When indium diffusion by exchange with a vacancy in tantalum nitride (TaN) (#187) (on N's site, paired with a vacancy of N) is calculated with DFT (r2SCAN) (remark: a structure wasn't relaxed in its final electronic state), the Bader charge of In (at the transition state) is -0.34 e, the magnetic moment of In (at the transition state) is 0.01 μB, the relaxation volume (at the transition state) is 22.2 Å³, the shortest In-N distance (at the transition state) is 2.10 Å and the shortest In-Ta distance (at the transition state) is 2.39 Å.
When a surface In atom (bonded to 3 P, and to N of the adsorbate; 0.3 Å below the adsorbate-free surface's top heavy atom) beside intact adsorbed SiMe3(NMe2) on clean InP(110) (coverage 0.68 per nm²) is calculated with r2SCAN on r2SCAN+rVV10 geometries, the Bader charge of In (ground state) is 0.99 e and the Bader charge of In (with the core hole, counting its charge) is 1.15 e.